a-SiO₂ with a free-OH surface coverage of 1.4 groups/nm², etch step (*O)2SiF2 + HF(g) → (*O)SiF3 + *OH (HF breaking the Si-O back bond, with a neighbouring group of the surface as the proton's relay; once the site has reacted with 1 HF), at the Si that starts bonded to F at 1.58, F at 1.58, O at 1.59 and O at 1.61 Å, whose 1.61 Å bond breaks, 1.45 nm² cell by HSE06-D3(BJ)//r2SCAN+rVV10 with a ωB97M-V cluster correction (remark: not checked against measurements; one patch of a glass that a learned potential made; one site of one small amorphous model; the surface is metastable, as it has a lower form) => initial-state adsorption energy Ead (negative for binding) -0.43 eV
Ge(100)-(2×1), with one H on each dimer atom, etch step (*Ge)2(*GeH)GeF + HCl(g) → (*Ge)2GeClF + *GeH2 (HCl breaking the Ge-Ge dimer bond), 1.28 nm² cell by HSE06-D3(BJ)//r2SCAN+rVV10 (remark: not checked against measurements) => initial-state adsorption energy Ead (negative for binding) -0.44 eV
clean Si0.5Ge0.5(001)-2×1, strained to the lattice of Si (−2.0%), reaction PH3(g) → PH2* + H* (dissociative adsorption; PH2 goes to the Si atom and H to the Ge atom) at the two atoms of one dimer (bare Si and bare Ge), 2.36 nm² cell by RPBE//r2SCAN+rVV10 (remark: not checked against measurements; one random arrangement of the alloy) => pre-reaction adsorption energy, negative when bound -0.64 eV, energy change on going from the separated reactants to the product -1.11 eV
β-Si₃N₄(0001) with NH₂ at 6.0 × 10¹⁴ cm⁻² and NH at 6.0 × 10¹⁴ cm⁻², reaction N-Zr(C5H5)(NH2)2* + NH3 → N-Zr(NH2)3* + CpH (co-reactant's ligand exchange; following N-H* + ZrCp(NMe2)3 → N-Zr(C5H5)(NMe2)2* + HNMe2 and then N-Zr(C5H5)(NMe2)2* + NH3 → N-Zr(C5H5)(NH2)(NMe2)* + HNMe2 and then N-Zr(C5H5)(NH2)(NMe2)* + NH3 → N-Zr(C5H5)(NH2)2* + HNMe2; the grafted Zr is bonded to one NH of the surface), 1.50 nm² cell by HSE06-D3(BJ)//r2SCAN+rVV10 with a ωB97M-V cluster correction (remark: not checked against measurements) => reactant Ead (negative for exothermic adsorption) -0.74 eV, ΔE from infinitely separated reactants to infinitely separated products 1.20 eV, ΔE (separated reactants → adsorbed products, before desorption) 0.88 eV, energy cost of releasing the product molecule from the surface into the gas phase 0.33 eV
Si(110), with one H on each top Si atom, etch step H2O2(g) → H2O (near the surface, with no covalent bond to it) + O (on the site's own Si and its neighbour Si), with the surface's Si-Si parted (the first reaction of H2O2 near the Si-Si back bond of (*Si)(*SiH)SiF2; once the site has reacted with 1 HF), 1.25 nm² cell by rev-vdW-DF2//r2SCAN+rVV10 (remark: not checked against measurements) => initial-state adsorption energy Ead (negative for binding) -0.31 eV, E_rxn (product minus isolated reactants) -5.22 eV
hydroxylated α-Al2O3(0001), with 15.3 bridging OH per nm², reaction O-ZnEt* + H2O → O-Zn(OH)* + C2H6 (co-reactant's ligand exchange; following O-H* + ZnEt2 → O-ZnEt* + C2H6; the grafted Zn is bonded to one O and two OH of the surface), 1.37 nm² cell by RPBE//r2SCAN+rVV10 (remark: not checked against measurements; the reference surface relaxed to a lower form) => reactant Ead (negative for exothermic adsorption) -0.25 eV, ΔE from infinitely separated reactants to infinitely separated products -0.71 eV, ΔE (separated reactants → adsorbed products, before desorption) -0.54 eV, energy cost of releasing the product molecule from the surface into the gas phase -0.17 eV
hydroxylated m-HfO₂(-111) slab carrying 2.3 terminal OH and 2.3 bridging OH groups per square nanometre, reaction O-TaCl4* + H2O → O-TaCl3(OH)* + HCl (co-reactant's ligand exchange; following O-H* + TaCl5 → O-TaCl4* + HCl; the grafted Ta is bonded to two O of the surface), 1.31 nm² cell by r2SCAN+rVV10 (remark: not checked against measurements; includes a rearrangement of the surface; the reference surface relaxed to a lower form; the surface rearranged as it relaxed) => reactant Ead (negative for exothermic adsorption) -1.49 eV
bare InAs(110), etch step *InCl + HCl(g) → *InCl-Cl + H (on 1 As), where Cl is shared with In (HCl splitting its H-Cl bond; once the site has reacted with 1 HCl), 1.57 nm² cell by HSE06-D3(BJ)//r2SCAN+rVV10 (remark: not checked against measurements) => initial-state adsorption energy Ead (negative for binding) -0.72 eV, E_rxn (product minus isolated reactants) -0.33 eV